compound	theory	remark	thermochemical threshold energy at 0 K [eV]
gas-phase negative ion formation via e⁻ + CHF3 → CF3⁻ + H	ωB97M-V//ωB97X-D3(BJ)	not checked against measurements	2.69
gas-phase dissociative electron attachment e⁻ + HfCpCl → HfCp⁻ + Cl	r2SCAN-D4//ωB97X-D3(BJ)	not checked against measurements; a ground state's spin is unsure	5.04
gas-phase dissociative ionization e⁻ + IrMe → Ir + CH3⁺ + 2 e⁻	CCSD(T)//ωB97X-D3(BJ)	not checked against measurements	12.67
gas-phase dissociative ionization e⁻ + Ti(NEtMe)3 → Ti(NEtMe)2 + NEtMe⁺ (rearranged) + 2 e⁻	ωB97M-V//ωB97X-D3(BJ)	not checked against measurements	8.71
the gas-phase dissociative ionization e⁻ + AlMe2Cl → AlMe2⁺ + Cl + 2 e⁻	ωB97M-V//ωB97X-D3(BJ)	not checked against measurements	11.36
gas-phase ion-pair formation e⁻ + ZnMe(StBu) → ZnMe⁺ + StBu⁻ + e⁻	B2GP-PLYP-D3(BJ)//ωB97X-D3(BJ)	not checked against measurements	8.73
gas-phase dissociative ionization e⁻ + ZrCl2(OtBu) → ZrCl(OtBu) + Cl⁺ + 2 e⁻	r2SCAN-D4//ωB97X-D3(BJ)	not checked against measurements; a ground state's spin is unsure	18.43
gas-phase dissociative electron attachment e⁻ + GaH(NEtMe) → GaH⁻ + NEtMe	PBE0-D3(BJ)//ωB97X-D3(BJ)	not checked against measurements	1.40